Calculated properties

1. Si2N2O, O knock-on, sinoite phase, lattice parameters c < b < a, knock-on atom bound to 2 Si, supercell of 200 atoms at 0 K, launched with 15.7 eV in the [-0.15 1 0.99] direction, 64° from head-on toward a bonded neighbour, O atom 3.3 Å ahead and 0.7 Å off the launch line, single run: RPBE on r2SCAN geometries (remark: not checked against measurements) excess energy of the relaxed damaged cell over the undamaged cell 7.66 eV
2. Sb2Te3, Sb knock-on, tetradymite-type host, struck atom bonded to 6 Te, 140-atom supercell, 0 K, lattice from r2SCAN+rVV10, kick about 3° from [0001], 53° from a neighbour bond, straight-line path 2.2 Å from the Te atom 4.8 Å ahead, one MD trajectory after a 4.38 eV recoil: HSE06 on r2SCAN geometries (remark: not checked against measurements) excess energy of the relaxed damaged cell over the undamaged cell 0.96 eV
3. ordered In0.5Ga0.5As, In knock-on, CuAu-type ordered zincblende, As_4 first-neighbour shell, 144 atoms, T = 0 K, direction about 3° from [-1-1-1] and 67° to the closest bond, passing 2.1 Å from the As atom 4.3 Å ahead, one MD run with a 9.09 eV recoil: HSE06 on r2SCAN geometries (remark: not checked against measurements) excess energy of the relaxed damaged cell over the undamaged cell 5.01 eV
4. AlAs (F-43m, no. 216), Al knock-on, individual trajectory, 144-atom cell, T = 0 K, struck atom bound to 4 As atoms and given 9.09 eV of kinetic energy, directed about 3° from [-1-1-1] and 68° from the direction of a bonding partner, As atom 4.2 Å forward along the recoil axis at a lateral offset of 2.1 Å: RPBE on r2SCAN geometries (remark: not checked against measurements) excess energy of the relaxed damaged cell over the undamaged cell 4.70 eV